Relaxed structures from a DFT study of these cases:
- H2O adsorbed on a full inhibitor layer of butyltrihydroxysilane (bound by Si(nBu)(OH)3 + NH2* → SiC4H11O3* + NH3; 3.4 per nm²) on amorphous Si3N4 with 4.3 NH2 and 4.3 NH per nm²
- the reaction C4H11O3Si* + H2O → Si(nBu)(OH)3 + OH* at a full inhibitor layer of butyltrihydroxysilane (bound by Si(nBu)(OH)3 + NH2* → SiC4H11O3* + NH3; 3.4 per nm²) on amorphous Si3N4 with 4.3 NH2 and 4.3 NH per nm²

They can include metastable forms and reference structures, such as a clean host or a free molecule. Learned potentials proposed many of the starting structures, and made any amorphous part.

A slab (C16H66N42O13Si35), relaxed in r2SCAN+rVV10 with the first 39 atoms held:
172
Lattice="10.7284 0 0 0.5929 10.8538 0 0 0 30" pbc="T T F"
H 2.188 4.547 6
H 5.754 2.33 6.18
H 10.494 4.261 6.169
H 3.997 7.335 6.398
H 6.981 8.052 6.417
H 3.483 2.948 6.589
H 6.258 10.457 6.727
H 5.228 4.859 6.786
Si 1.007 4.577 6.898
H 1.956 8.568 7.009
H 10.335 1.802 7.178
N 3.734 6.919 7.282
Si 5.192 1.868 7.478
N 3.711 2.662 7.536
N 8.811 6.255 7.483
H 2.967 10.382 7.474
N 5.474 0.144 7.553
H 8.732 0.884 7.606
H 11.187 8.916 7.608
N 0.959 6.191 7.706
Si 7.428 7.49 7.714
N 8.138 0.096 7.828
Si 4.791 5.75 7.882
Si 2.231 7.385 7.867
N 10.335 8.554 8.019
N 1.193 3.546 8.275
Si 10.277 6.88 8.401
N 3.258 10.443 8.433
Si 10.619 2.415 8.501
N 6.178 6.616 8.522
Si 6.697 0.455 8.707
N 6.376 2.136 8.839
Si 2.889 3.427 8.774
Si 9.291 9.658 8.783
Si 8.696 4.95 8.914
N 7.897 8.588 8.904
N 9.094 3.269 8.985
N 3.942 4.813 9.137
N 2.371 7.853 9.543
N 0.552 1.141 9.54
Si 2.269 0.799 9.614
Si 3.481 9.259 9.631
Si 7.491 3.035 9.839
N 9.789 5.966 9.789
N 7.274 4.75 9.89
N 3.077 2.271 10.008
N 4.981 8.639 9.979
Si 6.629 8.943 10.016
Si 6.414 6.203 10.222
N 7.107 10.544 10.33
N 9.651 10.551 10.288
Si 3.925 5.07 10.83
N 3.405 10.554 10.815
Si 10.535 0.279 10.869
Si 1.993 7.049 11.094
N 4.999 6.27 11.22
N 6.925 7.653 11.169
N 2.307 5.325 11.304
N 7.76 2.47 11.46
Si 10.018 5.749 11.453
Si 8.437 10.349 11.485
Si 3.643 2.455 11.641
N 4.651 3.787 11.647
Si 4.809 7.942 11.615
N 0.975 9.684 11.572
N 0.401 7.04 11.721
N 10.486 4.116 11.849
N 3.08 7.983 12.13
N 4.728 1.254 12.194
N 10.49 1.358 12.231
Si 9.4 2.748 12.287
Si 10.657 8.559 12.348
N 8.997 8.861 12.269
Si 4.358 10.711 12.27
Si 1.412 4.26 12.401
Si 6.427 1.745 12.522
N 8.687 6.054 12.487
N 2.206 2.717 12.596
H 4.993 4.085 12.556
Si 7.93 7.558 12.561
N 5.202 9.283 12.661
Si 2.162 9.356 12.779
N 7.315 0.332 12.864
Si 1.256 1.406 13.223
H 6.075 9.393 13.152
H 8.618 5.451 13.298
N 2.91 10.83 13.32
H 3.418 6.809 13.693
O 6.25 2.73 13.808
N 0.89 8.74 13.823
H 8.039 10.743 13.772
O 1.31 4.955 13.887
N 9.05 3.008 13.964
O 7.18 7.73 13.985
H 8.373 2.373 14.373
O 3.62 6.171 14.403
H 1.05 7.936 14.42
H 9.918 2.801 14.462
O 0.782 1.728 14.745
H 9.063 4.425 14.95
H 11.066 9.833 14.975
H 10.29 5.321 15.09
Si 2.359 5.388 15.091
H 5.095 9.092 15.338
O 4.461 1.839 15.449
Si 5.97 2.523 15.418
O 8.126 9.81 15.412
H 3.33 3.329 15.479
O 9.411 5.195 15.47
Si 7.371 8.334 15.52
H 3.077 10.739 15.538
H 9.081 9.911 15.629
O 10.755 10.469 15.686
H 5.436 4.871 15.811
H 7.126 0.585 15.883
O 2.915 4.103 15.893
H 0.576 6.94 15.932
Si 0.549 0.755 16.075
O 7.102 1.548 16.053
H 8.669 6.526 16.056
H 7.113 4.506 16.179
C 5.677 8.679 16.174
H 4.142 1.423 16.26
C 6.088 4.133 16.292
O 2.025 0.092 16.368
C 1.417 6.377 16.357
O 8.303 7.372 16.408
H 5.194 7.723 16.405
H 2.709 8.108 16.606
H 0.931 5.637 17.006
H 9.884 2.412 17.115
H 6.116 10.569 17.134
C 2.245 7.331 17.226
C 5.61 9.627 17.379
C 10.663 1.74 17.499
H 1.632 3.088 17.491
H 4.564 9.883 17.577
H 3.073 6.783 17.694
C 5.758 4.016 17.787
H 0.598 8.566 17.831
H 4.747 3.607 17.916
H 5.109 6.036 18.047
H 10.148 1.07 18.197
C 1.019 2.55 18.22
H 6.447 3.308 18.259
H 6.821 5.807 18.319
C 1.398 7.988 18.311
C 5.839 5.358 18.503
H 7.266 8.772 18.472
H 1.699 1.863 18.738
H 10.504 4.235 18.69
C 6.228 9.072 18.656
H 2.653 9.712 18.683
H 0.9 7.203 18.89
H 5.697 8.157 18.938
C 0.459 3.557 19.217
H 2.176 4.878 19.155
C 2.207 8.885 19.237
H 6.133 0.131 19.544
H 3.016 8.325 19.715
C 6.169 10.079 19.796
C 1.563 4.356 19.896
H 10.581 3.038 19.968
C 5.579 5.25 19.998
H 1.584 9.307 20.029
H 5.137 10.371 20.004
H 4.594 4.821 20.196
H 2.228 3.698 20.462
H 6.322 4.608 20.478
H 5.622 6.226 20.486
H 1.165 5.101 20.587
H 6.593 9.672 20.716

A slab (C16H66N42O13Si35), relaxed in r2SCAN+rVV10 with the first 39 atoms held:
172
Lattice="10.7284 0 0 0.5929 10.8538 0 0 0 30" pbc="T T F"
H 2.188 4.547 6
H 5.754 2.33 6.18
H 10.494 4.261 6.169
H 3.997 7.335 6.398
H 6.981 8.052 6.417
H 3.483 2.948 6.589
H 6.258 10.457 6.727
H 5.228 4.859 6.786
Si 1.007 4.577 6.898
H 1.956 8.568 7.009
H 10.335 1.802 7.178
N 3.734 6.919 7.282
Si 5.192 1.868 7.478
N 3.711 2.662 7.536
N 8.811 6.255 7.483
H 2.967 10.382 7.474
N 5.474 0.144 7.553
H 8.732 0.884 7.606
H 11.187 8.916 7.608
N 0.959 6.191 7.706
Si 7.428 7.49 7.714
N 8.138 0.096 7.828
Si 4.791 5.75 7.882
Si 2.231 7.385 7.867
N 10.335 8.554 8.019
N 1.193 3.546 8.275
Si 10.277 6.88 8.401
N 3.258 10.443 8.433
Si 10.619 2.415 8.501
N 6.178 6.616 8.522
Si 6.697 0.455 8.707
N 6.376 2.136 8.839
Si 2.889 3.427 8.774
Si 9.291 9.658 8.783
Si 8.696 4.95 8.914
N 7.897 8.588 8.904
N 9.094 3.269 8.985
N 3.942 4.813 9.137
N 2.371 7.853 9.543
Si 2.269 0.798 9.621
N 0.551 1.145 9.554
Si 3.485 9.259 9.63
Si 7.49 3.033 9.836
N 9.781 5.972 9.788
N 7.272 4.744 9.885
N 3.079 2.271 10.01
N 4.984 8.639 10.003
Si 6.641 8.927 10.033
Si 6.421 6.197 10.216
N 7.106 10.537 10.333
N 9.648 10.551 10.297
Si 3.926 5.073 10.829
N 3.414 10.55 10.819
Si 10.525 0.289 10.884
Si 1.981 7.042 11.087
N 6.993 7.606 11.125
N 5.004 6.274 11.223
N 2.304 5.323 11.292
Si 10.026 5.748 11.445
N 7.758 2.478 11.458
Si 8.431 10.351 11.495
Si 3.643 2.455 11.646
Si 4.759 7.933 11.613
N 0.972 9.696 11.586
N 4.645 3.792 11.655
N 0.394 7.05 11.709
N 10.501 4.112 11.802
N 3.058 7.967 12.138
N 4.734 1.258 12.198
N 10.482 1.366 12.259
Si 9.419 2.766 12.287
N 8.989 8.866 12.292
Si 4.377 10.708 12.269
Si 1.411 4.257 12.391
Si 10.65 8.564 12.353
Si 6.439 1.747 12.529
N 8.714 6.036 12.517
Si 7.935 7.54 12.541
N 2.206 2.712 12.603
H 4.973 4.094 12.568
N 5.249 9.277 12.613
Si 2.158 9.357 12.787
N 7.349 0.358 12.876
Si 1.254 1.411 13.244
N 2.923 10.824 13.329
H 8.8 5.534 13.394
H 5.741 9.164 13.486
H 3.413 6.751 13.681
O 6.223 2.72 13.835
N 0.888 8.732 13.828
H 7.979 10.707 13.758
N 9.005 3.074 13.942
O 1.309 4.965 13.859
H 8.031 3.35 14.019
O 7.15 7.684 13.956
O 3.621 6.136 14.408
H 1.032 7.922 14.421
H 9.097 2.239 14.516
O 0.759 1.715 14.76
H 11.056 9.801 14.972
Si 2.333 5.37 15.078
H 9.464 4.174 15.27
O 4.399 1.816 15.429
Si 5.928 2.455 15.44
O 8.114 9.716 15.428
H 3.268 3.299 15.46
Si 7.544 8.162 15.493
H 3.06 10.729 15.488
H 5.137 8.035 15.637
H 9.069 9.882 15.606
O 10.743 10.445 15.68
H 7.041 0.475 15.881
O 2.855 4.067 15.887
H 7.007 4.545 16.014
H 8.902 6.331 16.044
H 0.537 6.858 15.979
Si 0.544 0.725 16.068
O 7.009 1.431 16.078
H 5.258 4.703 16.107
O 9.358 4.724 16.088
O 8.786 7.311 16.065
H 4.05 1.387 16.22
O 2.029 0.062 16.336
C 6.094 4.044 16.355
C 1.446 6.382 16.363
C 5.922 8.163 16.392
H 2.622 8.21 16.466
H 10.181 4.63 16.578
H 5.755 10.303 16.648
H 5.859 7.259 17.006
H 1.08 5.654 17.1
C 2.285 7.409 17.134
H 9.589 1.949 17.211
H 0.974 3.467 17.237
C 5.638 9.397 17.255
C 10.594 1.631 17.52
H 3.199 6.934 17.516
H 4.592 9.385 17.575
C 6.191 3.825 17.871
H 0.624 8.534 17.889
C 0.657 2.824 18.064
H 7.066 3.202 18.086
H 2.581 1.869 18.192
H 5.32 3.261 18.229
H 7.584 9.497 18.183
H 10.427 0.893 18.316
H 7.116 5.722 18.253
C 1.498 8.01 18.295
H 5.378 5.705 18.517
C 6.529 9.511 18.484
H 2.965 4.311 18.573
H 2.66 9.815 18.601
H 5.865 0.81 18.683
H 10.738 3.424 18.716
C 6.295 5.121 18.663
C 1.911 2.442 18.843
H 1.102 7.19 18.906
H 6.38 8.625 19.112
C 2.313 8.951 19.171
C 6.239 10.776 19.281
C 2.637 3.663 19.39
H 3.192 8.443 19.579
H 5.186 10.817 19.575
H 1.635 1.767 19.662
H 3.518 3.379 19.968
H 1.985 4.247 20.045
H 1.724 9.318 20.014
C 6.523 4.886 20.15
H 6.842 10.831 20.189
H 7.453 4.337 20.317
H 5.711 4.3 20.585
H 6.588 5.827 20.701

A slab (C16H64N42O12Si35), relaxed in r2SCAN+rVV10 with the first 39 atoms held:
169
Lattice="10.7284 0 0 0.5929 10.8538 0 0 0 30" pbc="T T F"
H 2.188 4.547 6
H 5.754 2.33 6.18
H 10.494 4.261 6.169
H 3.997 7.335 6.398
H 6.981 8.052 6.417
H 3.483 2.948 6.589
H 6.258 10.457 6.727
H 5.228 4.859 6.786
Si 1.007 4.577 6.898
H 1.956 8.568 7.009
H 10.335 1.802 7.178
N 3.734 6.919 7.282
Si 5.192 1.868 7.478
N 3.711 2.662 7.536
N 8.811 6.255 7.483
H 2.967 10.382 7.474
N 5.474 0.144 7.553
H 8.732 0.884 7.606
H 11.187 8.916 7.608
N 0.959 6.191 7.706
Si 7.428 7.49 7.714
N 8.138 0.096 7.828
Si 4.791 5.75 7.882
Si 2.231 7.385 7.867
N 10.335 8.554 8.019
N 1.193 3.546 8.275
Si 10.277 6.88 8.401
N 3.258 10.443 8.433
Si 10.619 2.415 8.501
N 6.178 6.616 8.522
Si 6.697 0.455 8.707
N 6.376 2.136 8.839
Si 2.889 3.427 8.774
Si 9.291 9.658 8.783
Si 8.696 4.95 8.914
N 7.897 8.588 8.904
N 9.094 3.269 8.985
N 3.942 4.813 9.137
N 2.371 7.853 9.543
Si 2.264 0.797 9.617
N 0.547 1.145 9.552
Si 3.481 9.259 9.633
Si 7.491 3.031 9.843
N 9.782 5.977 9.785
N 7.276 4.748 9.895
N 3.082 2.266 10.001
N 4.98 8.637 9.988
Si 6.629 8.938 10.017
Si 6.415 6.201 10.221
N 7.105 10.539 10.334
N 9.649 10.543 10.291
Si 3.931 5.067 10.829
N 3.399 10.553 10.819
Si 10.522 0.288 10.882
Si 1.999 7.047 11.091
N 5.002 6.268 11.228
N 6.93 7.648 11.169
N 2.314 5.324 11.296
Si 10.03 5.748 11.444
N 7.753 2.456 11.461
Si 8.437 10.335 11.486
Si 3.643 2.442 11.636
N 4.648 3.778 11.648
Si 4.806 7.942 11.625
N 0.967 9.694 11.586
N 0.408 7.042 11.71
N 10.504 4.104 11.768
N 3.078 7.984 12.135
N 4.728 1.244 12.197
N 10.455 1.364 12.252
Si 9.402 2.787 12.29
Si 10.658 8.552 12.347
N 8.997 8.847 12.276
Si 4.345 10.708 12.28
Si 1.409 4.237 12.355
Si 6.432 1.732 12.521
N 8.723 6.045 12.508
N 2.197 2.695 12.575
H 5.001 4.069 12.554
Si 7.943 7.532 12.554
N 5.193 9.279 12.685
Si 2.155 9.356 12.786
N 7.304 0.31 12.867
H 6.11 9.442 13.07
Si 1.232 1.41 13.229
H 8.559 5.328 13.217
N 2.896 10.83 13.33
O 6.259 2.695 13.824
O 1.271 4.899 13.84
H 3.289 6.84 13.758
N 0.885 8.727 13.829
H 8.057 10.752 13.78
N 9.029 3.304 13.882
O 7.165 7.709 13.966
H 9.861 3.587 14.389
H 1.045 7.917 14.417
H 8.476 2.705 14.481
O 3.428 6.285 14.548
O 0.755 1.735 14.746
H 11.048 9.811 14.933
Si 2.184 5.379 15.11
O 4.39 1.878 15.425
Si 5.92 2.519 15.418
H 5.046 8.839 15.386
H 3.242 3.383 15.512
Si 7.376 8.283 15.487
O 8.107 9.764 15.473
H 9.078 9.911 15.592
O 10.706 10.455 15.634
H 3.02 10.735 15.579
H 5.348 4.854 15.768
H 10.957 6.735 15.753
H 7.055 0.582 15.936
O 2.797 4.131 15.942
Si 0.48 0.757 16.047
O 6.999 1.535 16.134
H 4.043 1.472 16.228
H 7.031 4.548 16.156
O 8.365 7.183 16.192
C 5.692 8.517 16.212
C 6.016 4.145 16.27
C 1.067 6.277 16.293
O 1.948 0.091 16.397
H 5.307 7.531 16.494
H 2.242 8.08 16.605
H 0.593 5.501 16.91
H 8.752 7.389 17.046
H 5.815 10.512 17.025
H 9.708 2.317 17.074
C 1.74 7.308 17.204
C 5.586 9.501 17.382
C 10.529 1.704 17.47
H 1.395 3.171 17.497
H 10.758 8.546 17.566
H 4.551 9.534 17.738
C 5.652 4.038 17.757
H 2.535 6.825 17.786
H 4.672 3.556 17.87
H 4.829 6.001 17.967
H 10.05 0.999 18.16
C 0.811 2.583 18.212
C 0.762 7.985 18.159
H 7.553 9.215 18.217
H 6.378 3.394 18.267
H 6.551 5.911 18.284
C 5.6 5.391 18.452
C 6.508 9.198 18.557
H 2.005 9.7 18.597
H 1.534 1.944 18.733
H 10.165 4.162 18.687
H 10.939 7.212 18.711
H 6.314 8.185 18.923
C 1.452 8.928 19.136
C 10.891 3.531 19.214
H 1.77 4.984 19.201
H 5.977 0.362 19.337
C 6.341 10.206 19.686
H 2.163 8.384 19.763
H 0.736 9.422 19.798
H 10.315 2.956 19.947
C 1.188 4.406 19.924
C 5.311 5.288 19.942
H 4.354 4.791 20.118
H 5.313 10.206 20.055
H 5.264 6.272 20.414
H 1.891 3.795 20.495
H 6.084 4.709 20.453
H 7 9.985 20.527
H 0.719 5.107 20.616

A molecule (C4H12O3Si), relaxed in r2SCAN+rVV10:
20
C4H12O3Si
H -1.315 2.185 -2.62
Si -0.574 0.136 -2.128
C 1.284 0.128 2.915
C 0.158 -0.347 2.007
C 0.357 0.071 0.555
C -0.77 -0.403 -0.369
H 1.366 1.217 2.897
H 1.125 -0.177 3.95
H 2.245 -0.278 2.59
H -0.799 0.048 2.365
H 0.075 -1.438 2.058
H 0.44 1.162 0.503
H 1.313 -0.322 0.193
H -0.839 -1.497 -0.337
H -1.735 -0.031 -0.003
O 0.854 -0.49 -2.622
H 1.216 -0.158 -3.445
O -0.517 1.764 -2.296
O -1.841 -0.318 -3.073
H -2.043 -1.252 -3.139
